Formula & Symmetry & Case & Theory & Remark & Result \\
\hline
InBi$_2$Se$_4$ & R-3m, #166 & - & r2SCAN+rVV10 & - & elastic shear modulus 13 GPa; elastic modulus (E) 34 GPa \\
marcasite iron ditelluride & - & - & r2SCAN meta-GGA & - & magnetic moment 0.00 μB per atom \\
PtTaSi & Pnma, #62 & - & r2SCAN meta-GGA & - & atomic volume 15.1 Å³/atom \\
ZnBa$_3$O$_4$ & Pnma, #62 & - & HSE06 hybrid DFT & - & ΔH$_f$ -2.25 eV/atom \\
AlMgLiH$_6$ & P321, #150 & - & Boltzmann equation in r2SCAN+rVV10 & - & fractional contribution of intermode tunnelling to κ$_{ph}$ at room temperature from the phonon Boltzmann equation in r2SCAN 3.21 %; κ$_L$ anisotropy (max/min) at room temperature from the r²SCAN phonon BTE 1.20; minimum over directions of the lattice thermal conductivity κ$_l$ at room temperature from r2SCAN Boltzmann transport 10.40 W m⁻¹ K⁻¹; average phonon linewidth-to-frequency ratio at room temperature from the Boltzmann transport equation with r2SCAN 1.36 %; direction-averaged lattice thermal conductivity κ$_L$ at room temperature from dispersion-corrected r2SCAN 11.08 W m⁻¹ K⁻¹ \\
ordered Mg$_{0.25}$Hg$_{0.25}$Cd$_{0.5}$Se & I-42m, #121 & (001) slab & r2SCAN+rVV10 & - & surface energy per unit area 0.59 J/m2 \\
D019 Ti3In & P63/mmc & (10-10) surface & r2SCAN meta-GGA & - & surface energy per unit area 1.80 J/m2 \\
Cu8Si & I4/mmm & (100) surface & r2SCAN+rVV10 & - & workfunction 4.79 eV \\
HoMnAl & Imma & - & r2SCAN+DMFT at 600 K with a fixed double counting & - & relative change in ρ at one-tenth of the assumed scattering rate 9 %; DMFT power factor in the paramagnetic state at 600 K 0.0 μW/(cm K²); κ$_{el}$ (DMFT, PM phase, T = 600 K) 9.8 W m⁻¹ K⁻¹ \\
BaLi$_2$Te$_2$ & P-3m1, #164 & - & r2SCAN+rVV10 with independent particles and HSE06's gap, at long wavelengths & - & IPA birefringence Δn(0) in the static limit 0.022; independent-particle refractive index in the long-wavelength limit 2.27 \\
ZnCu$_2$SiTe$_3$S & Cm, #8 & (001) slab & r2SCAN+rVV10 & may be polar & surface energy per unit area 0.75 J/m2 \\
1T-ZrS2 & P-3m1 & - & PBEsol, with HSE06's band energies & - & acoustic phonon contribution to electron resistivity (to the nearest 5%) 10 %; momentum relaxation time τ$_m$ of electrons 12 fs; μ$_n$ from full matrix elements, maximum over axes 38 cm²/Vs; absolute value of the Seebeck coefficient S at n = 10¹⁸ cm⁻³ (n-type, same model) 530 μV/K; HSE06 electron DOS effective mass 2.07 m_0; electron mobility μ$_e$ parallel to the basal plane 38 cm²/Vs \\
Zn$_5$Sr & P6/mmm, #191 & (11-21) slab & r2SCAN meta-GGA & - & surface energy per unit area 0.91 J/m2 \\
Y$_2$S & P4/nmm, #129 & - & r2SCAN meta-GGA & - & atomic volume 25.9 Å³/atom \\
MgCaGeO$_4$ olivine & - & - & r2SCAN meta-GGA & - & κ$_{lat}$ along the a axis at room temperature from the phonon Boltzmann equation in r2SCAN 5.09 W m⁻¹ K⁻¹; b-axis κ$_l$ at room temperature obtained by solving the BTE with the r²SCAN functional 7.41 W m⁻¹ K⁻¹; lattice thermal conductivity along the c axis at room temperature (BTE, r2SCAN) 7.97 W m⁻¹ K⁻¹; phonon mean free path at 50% cumulative lattice thermal conductivity at room temperature (BTE, r2SCAN) 43.7 nm; r2SCAN-BTE orientationally averaged lattice thermal conductivity at room temperature in the isotopically pure limit 6.94 W m⁻¹ K⁻¹; proportion of heat-carrying phonon scattering due to four-phonon interactions in an r2SCAN BTE calculation at room temperature 3.2 % \\
Os$_2$La$_5$O$_{12}$ & C2/m, #12 & - & HSE06 hybrid DFT & - & highest magnetic moment on any atom 0.74 μB; magnetic polarization J 0.00 T; ferromagnetic stabilization energy relative to the lowest competing magnetic order -22 meV per magnetic atom \\
NaGeN & P6$_3$mc, #186 & gap: own, wavelength: 589, thickness: 500 & r2SCAN+rVV10 with independent particles and r2SCAN+rVV10's gap & - & spread in the absorption edge across light polarizations 0.41 eV; abs. coeff. (589 nm) 0.00 per μm; photovoltaic efficiency limit for an absorber thickness of 500 nm 9.0 %; ion-clamped dielectric constant within the independent-particle approximation (IPA) 6.59 \\
IrSc$_3$C$_4$ & C2/m, #12 & - & Meep, on r2SCAN & - & wire-grid polarisation extinction ratio for 248 nm light 32.7 dB; WGP transmittance at 248 nm 44 % \\
GaZn$_2$Ti$_3$ & Cmmm, #65 & wavelength: 555, thickness: 200 & PBEsol, for the best-conducting or the mean polarisation & above a zero of ε1 at 1.65 eV that is too damped to count & ħω_p of the lowest plasmon (most conductive polarisation or polarisation average) 15.67 eV \\
OsZr$_5$ & C2/m, #12 & (310) slab & r2SCAN meta-GGA & - & workfunction 3.93 eV \\
TaFeMn$_2$O$_6$ & R3, #146 & - & r2SCAN+U, with HSE06's ε∞ & - & highest Γ-point phonon frequency including LO–TO splitting 789 cm⁻¹; refractive index for light polarised along the slowest principal axis 2.27 \\
Cs3ErS3 & C2/m & - & PBEsol, with HSE06's band energies & - & percentage of hole resistivity due to acoustic phonon scattering (rounded to the nearest 5%) 0.00 %; hole transport lifetime τ$_{tr}$ 2 fs; hole mobility μ$_h$ along the most favorable axis, calculated with full matrix elements 1 cm²/Vs; thermopower magnitude at a hole density of 10¹⁸ cm⁻³ from the same model 660 μV/K; HSE06 valence-band density-of-states mass 4.82 m_0; hole mobility weighted by the density-of-states effective mass to the power 3/2 8 cm²/Vs \\
Sn$_2$Ca$_3$N$_2$ & I4/mmm, #139 & - & HSE06 hybrid DFT & - & calculated bandgap energy 0.00 eV \\
Nd2Fe12P7 & P-6 & - & r2SCAN meta-GGA & 4f moments left out; the magnetic order is undecided & highest magnetic moment on any atom 2.88 μB; magnetic polarization J 0.00 T; modulus of the electron spin polarization P(E$_F$) 0.00 %; ferromagnetic stabilization energy relative to the lowest competing magnetic order -31 meV per magnetic atom \\